Computed values

crystal; symmetry; system; method; remark; result
3C-SiC; F-43m; La on C's site, charge +3, La relaxed off the site, no free-carrier scattering, 1e20 defects/cm³; HSE06 (partly with r2SCAN force constants) + T-matrix and Boltzmann transport; "the same calculation in r2SCAN missed its lab check on dopants that give free carriers; the defect's scattering is probably a little low; from a small supercell, whose images affect the defect strongly"; "mode-averaged phonon-defect scattering rate at 2 THz with only the interatomic force constants (IFCs) perturbed 0.58 ns⁻¹; mode-averaged phonon-defect scattering rate at 3 THz with only the interatomic force constants (IFCs) perturbed 4.5 ns⁻¹; mode-averaged phonon-defect scattering rate at 4 THz with only the interatomic force constants (IFCs) perturbed 54 ns⁻¹; mode-averaged phonon-defect scattering rate at 6 THz with only the interatomic force constants (IFCs) perturbed 180 ns⁻¹; mode-averaged phonon-defect scattering rate at 8 THz with only the interatomic force constants (IFCs) perturbed 230 ns⁻¹; mode-averaged phonon-defect scattering rate at 12 THz with only the interatomic force constants (IFCs) perturbed 210 ns⁻¹"
diamond (C); -; substitutional Mo, neutral defect with 2 unpaired electrons, concentration 1 × 10²⁰ cm⁻³; r2SCAN + T-matrix and Boltzmann transport; "this method missed its lab check; leaves out scattering by the defect's spin or reorientation"; "mode-averaged phonon-defect scattering rate at 4 THz with only the interatomic force constants (IFCs) perturbed 0.61 ns⁻¹; mode-averaged phonon-defect scattering rate at 6 THz with only the interatomic force constants (IFCs) perturbed 3.6 ns⁻¹; mode-averaged phonon-defect scattering rate at 8 THz with only the interatomic force constants (IFCs) perturbed 15 ns⁻¹; mode-averaged phonon-defect scattering rate at 12 THz with only the interatomic force constants (IFCs) perturbed 330 ns⁻¹; mode-averaged phonon-defect scattering rate at 16 THz with only the interatomic force constants (IFCs) perturbed 180 ns⁻¹; mode-averaged phonon-defect scattering rate at 24 THz with only the interatomic force constants (IFCs) perturbed 120 ns⁻¹"
diamond-cubic Ge; Fd-3m; interstitial Si, charge +2, no free-carrier scattering, 1e20 defects/cm³; HSE06 (partly with r2SCAN force constants) + T-matrix and Boltzmann transport; "the same calculation in r2SCAN missed its lab check on dopants that give free carriers; from a small supercell, whose images affect the defect strongly"; "mode-averaged phonon-defect scattering rate at 0.5 THz with only the interatomic force constants (IFCs) perturbed 0.0069 ns⁻¹; mode-averaged phonon-defect scattering rate at 1 THz with only the interatomic force constants (IFCs) perturbed 0.11 ns⁻¹; mode-averaged phonon-defect scattering rate at 1.5 THz with only the interatomic force constants (IFCs) perturbed 1.0 ns⁻¹; mode-averaged phonon-defect scattering rate at 2 THz with only the interatomic force constants (IFCs) perturbed 36 ns⁻¹; mode-averaged phonon-defect scattering rate at 3 THz with only the interatomic force constants (IFCs) perturbed 38 ns⁻¹; mode-averaged phonon-defect scattering rate at 4 THz with only the interatomic force constants (IFCs) perturbed 230 ns⁻¹"
ZnInGaO4 (zinc indium gallium oxide); R3m, No. 160; Sc substituting for In, ordered host, 1×10²⁰ defects per cm³ in charge state 0; PBEsol (partly with r2SCAN force constants) + T-matrix and Boltzmann transport; "the same calculation in r2SCAN missed its lab check; the real, disordered material conducts heat much less well"; "mode-averaged phonon-defect scattering rate at 0.5 THz with only the interatomic force constants (IFCs) perturbed 0.00020 ns⁻¹; mode-averaged phonon-defect scattering rate at 1 THz with only the interatomic force constants (IFCs) perturbed 0.0037 ns⁻¹; mode-averaged phonon-defect scattering rate at 1.5 THz with only the interatomic force constants (IFCs) perturbed 0.031 ns⁻¹; mode-averaged phonon-defect scattering rate at 2 THz with only the interatomic force constants (IFCs) perturbed 6.1 ns⁻¹; mode-averaged phonon-defect scattering rate at 3 THz with only the interatomic force constants (IFCs) perturbed 6.5 ns⁻¹; mode-averaged phonon-defect scattering rate at 4 THz with only the interatomic force constants (IFCs) perturbed 13 ns⁻¹"
beta-Ga2O3; C2/m; F on O's site, threefold (two octahedral Ga neighbors) O site, charge +1, no free-carrier scattering, 1e20 defects/cm³; r2SCAN + T-matrix and Boltzmann transport; "this method missed its lab check on dopants that give free carriers; the defect's scattering is probably a little low; the longest shear waves are probably too slow"; mode-averaged phonon-defect scattering rate at 1 THz with only the interatomic force constants (IFCs) perturbed 0.074 ns⁻¹
zinc blende AlAs; -; Si substituting for As, 1E20 defects/cc, defect charge -1, free-carrier scattering off; HSE06 (partly with r2SCAN force constants) + T-matrix and Boltzmann transport; "the same calculation in r2SCAN missed its lab check on dopants that give free carriers; the defect's scattering is probably a little low"; "mode-averaged phonon-defect scattering rate at 0.5 THz with only the interatomic force constants (IFCs) perturbed 0.0014 ns⁻¹; mode-averaged phonon-defect scattering rate at 1 THz with only the interatomic force constants (IFCs) perturbed 0.025 ns⁻¹; mode-averaged phonon-defect scattering rate at 1.5 THz with only the interatomic force constants (IFCs) perturbed 0.14 ns⁻¹; mode-averaged phonon-defect scattering rate at 2 THz with only the interatomic force constants (IFCs) perturbed 0.68 ns⁻¹; mode-averaged phonon-defect scattering rate at 3 THz with only the interatomic force constants (IFCs) perturbed 15 ns⁻¹; mode-averaged phonon-defect scattering rate at 4 THz with only the interatomic force constants (IFCs) perturbed 11 ns⁻¹"
zinc blende AsB; -; Fe substituting for B, 1E20 defects/cc, defect charge +1, free-carrier scattering off; HSE06 (partly with r2SCAN force constants) + T-matrix and Boltzmann transport; "the same calculation in r2SCAN missed its lab check on dopants that give free carriers; from a small supercell, whose images affect the defect strongly"; "mode-averaged phonon-defect scattering rate at 1.5 THz with only the interatomic force constants (IFCs) perturbed 0.22 ns⁻¹; mode-averaged phonon-defect scattering rate at 2 THz with only the interatomic force constants (IFCs) perturbed 0.72 ns⁻¹; mode-averaged phonon-defect scattering rate at 3 THz with only the interatomic force constants (IFCs) perturbed 4.5 ns⁻¹; mode-averaged phonon-defect scattering rate at 4 THz with only the interatomic force constants (IFCs) perturbed 86 ns⁻¹; mode-averaged phonon-defect scattering rate at 6 THz with only the interatomic force constants (IFCs) perturbed 61 ns⁻¹; mode-averaged phonon-defect scattering rate at 8 THz with only the interatomic force constants (IFCs) perturbed 30 ns⁻¹"
monoclinic HfO2; P21/c, No. 14; Nb substituting for Hf, 1E20 defects/cc, defect charge +1, free-carrier scattering off; PBEsol (partly with r2SCAN force constants) + T-matrix and Boltzmann transport; "the same calculation in r2SCAN missed its lab check on dopants that give free carriers; the defect's scattering is probably a little low; the host's anharmonic force constants fit less well than usual"; "mode-averaged phonon-defect scattering rate at 1.5 THz with only the interatomic force constants (IFCs) perturbed 0.28 ns⁻¹; mode-averaged phonon-defect scattering rate at 2 THz with only the interatomic force constants (IFCs) perturbed 1.1 ns⁻¹; mode-averaged phonon-defect scattering rate at 3 THz with only the interatomic force constants (IFCs) perturbed 7.1 ns⁻¹; mode-averaged phonon-defect scattering rate at 4 THz with only the interatomic force constants (IFCs) perturbed 13 ns⁻¹; mode-averaged phonon-defect scattering rate at 6 THz with only the interatomic force constants (IFCs) perturbed 18 ns⁻¹; mode-averaged phonon-defect scattering rate at 8 THz with only the interatomic force constants (IFCs) perturbed 29 ns⁻¹"
AlSb (aluminum antimonide); F-43m, No. 216; Sn substituting for Al, 1E20 defects/cc, defect charge +1, free-carrier scattering off; HSE06 (partly with r2SCAN force constants) + T-matrix and Boltzmann transport; "the same calculation in r2SCAN missed its lab check on dopants that give free carriers; the defect's scattering is probably a little low"; "mode-averaged phonon-defect scattering rate at 0.5 THz with only the interatomic force constants (IFCs) perturbed 0.0025 ns⁻¹; mode-averaged phonon-defect scattering rate at 1 THz with only the interatomic force constants (IFCs) perturbed 0.071 ns⁻¹; mode-averaged phonon-defect scattering rate at 1.5 THz with only the interatomic force constants (IFCs) perturbed 0.76 ns⁻¹; mode-averaged phonon-defect scattering rate at 2 THz with only the interatomic force constants (IFCs) perturbed 8.4 ns⁻¹; mode-averaged phonon-defect scattering rate at 3 THz with only the interatomic force constants (IFCs) perturbed 5.7 ns⁻¹"
alpha-BeO; -; S substituting for O, charge q = 0, n_def = 1×10²⁰ cm⁻³; PBEsol (partly with r2SCAN force constants) + T-matrix and Boltzmann transport; the same calculation in r2SCAN missed its lab check; "mode-averaged phonon-defect scattering rate at 3 THz with only the interatomic force constants (IFCs) perturbed 0.18 ns⁻¹; mode-averaged phonon-defect scattering rate at 4 THz with only the interatomic force constants (IFCs) perturbed 0.68 ns⁻¹; mode-averaged phonon-defect scattering rate at 6 THz with only the interatomic force constants (IFCs) perturbed 4.9 ns⁻¹; mode-averaged phonon-defect scattering rate at 8 THz with only the interatomic force constants (IFCs) perturbed 23 ns⁻¹; mode-averaged phonon-defect scattering rate at 12 THz with only the interatomic force constants (IFCs) perturbed 55 ns⁻¹; mode-averaged phonon-defect scattering rate at 16 THz with only the interatomic force constants (IFCs) perturbed 45 ns⁻¹"
cubic In2O3; -; Ta substituting for In, 1 × 10²⁰ cm⁻³ defects in the +2 charge state on C2 indium sites, excluding phonon scattering by free carriers; PBEsol (partly with r2SCAN force constants) + T-matrix and Boltzmann transport; "the same calculation in r2SCAN missed its lab check on dopants that give free carriers; the defect's scattering is probably a little low"; "mode-averaged phonon-defect scattering rate at 0.5 THz with only the interatomic force constants (IFCs) perturbed 0.022 ns⁻¹; mode-averaged phonon-defect scattering rate at 1 THz with only the interatomic force constants (IFCs) perturbed 0.34 ns⁻¹; mode-averaged phonon-defect scattering rate at 1.5 THz with only the interatomic force constants (IFCs) perturbed 1.8 ns⁻¹; mode-averaged phonon-defect scattering rate at 2 THz with only the interatomic force constants (IFCs) perturbed 6.9 ns⁻¹; mode-averaged phonon-defect scattering rate at 3 THz with only the interatomic force constants (IFCs) perturbed 46 ns⁻¹; mode-averaged phonon-defect scattering rate at 4 THz with only the interatomic force constants (IFCs) perturbed 53 ns⁻¹"
zinc-blende GeSi; F-43m; Au on Ge's site, ordered model, charge -1, no free-carrier scattering, 1e20 defects/cm³; r2SCAN + T-matrix and Boltzmann transport; "this method missed its lab check on dopants that give free carriers; rough, as its electronic state depends on the k-points; the real, disordered material conducts heat much less well; sensitive to a small gap between the defect's levels"; "mode-averaged phonon-defect scattering rate at 0.5 THz with only the interatomic force constants (IFCs) perturbed 0.18 ns⁻¹; mode-averaged phonon-defect scattering rate at 1 THz with only the interatomic force constants (IFCs) perturbed 4.3 ns⁻¹; mode-averaged phonon-defect scattering rate at 1.5 THz with only the interatomic force constants (IFCs) perturbed 61 ns⁻¹; mode-averaged phonon-defect scattering rate at 2 THz with only the interatomic force constants (IFCs) perturbed 210 ns⁻¹; mode-averaged phonon-defect scattering rate at 3 THz with only the interatomic force constants (IFCs) perturbed 80 ns⁻¹; mode-averaged phonon-defect scattering rate at 4 THz with only the interatomic force constants (IFCs) perturbed 61 ns⁻¹"
zinc blende InP; -; O substituting for P, 1E20 defects/cc, defect charge -1, free-carrier scattering off; r2SCAN + T-matrix and Boltzmann transport; "this method missed its lab check on dopants that give free carriers; the defect's scattering is probably a little low"; "mode-averaged phonon-defect scattering rate at 0.5 THz with only the interatomic force constants (IFCs) perturbed 0.094 ns⁻¹; mode-averaged phonon-defect scattering rate at 1 THz with only the interatomic force constants (IFCs) perturbed 2.7 ns⁻¹; mode-averaged phonon-defect scattering rate at 1.5 THz with only the interatomic force constants (IFCs) perturbed 66 ns⁻¹; mode-averaged phonon-defect scattering rate at 2 THz with only the interatomic force constants (IFCs) perturbed 63 ns⁻¹; mode-averaged phonon-defect scattering rate at 3 THz with only the interatomic force constants (IFCs) perturbed 43 ns⁻¹"
diamond cubic Si; -; Zn at an interstitial site, charge q = 0, n_def = 1×10²⁰ cm⁻³; HSE06 (partly with r2SCAN force constants) + T-matrix and Boltzmann transport; "the same calculation in r2SCAN missed its lab check; from a small supercell, whose images affect the defect strongly"; "mode-averaged phonon-defect scattering rate at 1 THz with only the interatomic force constants (IFCs) perturbed 0.030 ns⁻¹; mode-averaged phonon-defect scattering rate at 1.5 THz with only the interatomic force constants (IFCs) perturbed 0.16 ns⁻¹; mode-averaged phonon-defect scattering rate at 2 THz with only the interatomic force constants (IFCs) perturbed 0.54 ns⁻¹; mode-averaged phonon-defect scattering rate at 3 THz with only the interatomic force constants (IFCs) perturbed 6.0 ns⁻¹; mode-averaged phonon-defect scattering rate at 4 THz with only the interatomic force constants (IFCs) perturbed 42 ns⁻¹; mode-averaged phonon-defect scattering rate at 6 THz with only the interatomic force constants (IFCs) perturbed 27 ns⁻¹"
zinc blende AsIn; F-43m, No. 216; Ti substituting for In, 1E20 defects/cc, defect charge +1, free-carrier scattering off; r2SCAN + T-matrix and Boltzmann transport; "this method missed its lab check on dopants that give free carriers; the defect's scattering is probably a little low; the host's gap nearly or wholly closes in this functional"; "mode-averaged phonon-defect scattering rate at 0.5 THz with only the interatomic force constants (IFCs) perturbed 0.093 ns⁻¹; mode-averaged phonon-defect scattering rate at 1 THz with only the interatomic force constants (IFCs) perturbed 3.1 ns⁻¹; mode-averaged phonon-defect scattering rate at 1.5 THz with only the interatomic force constants (IFCs) perturbed 23 ns⁻¹; mode-averaged phonon-defect scattering rate at 2 THz with only the interatomic force constants (IFCs) perturbed 52 ns⁻¹"
wurtzite OZn; P63mc, No. 186; F substituting for O, 1E20 defects/cc, defect charge +1, free-carrier scattering off; PBEsol (partly with r2SCAN force constants) + T-matrix and Boltzmann transport; "the same calculation in r2SCAN missed its lab check on dopants that give free carriers; the defect's scattering is probably a little low; the longest shear waves are probably too slow"; "mode-averaged phonon-defect scattering rate at 0.5 THz with only the interatomic force constants (IFCs) perturbed 0.0069 ns⁻¹; mode-averaged phonon-defect scattering rate at 1 THz with only the interatomic force constants (IFCs) perturbed 0.10 ns⁻¹"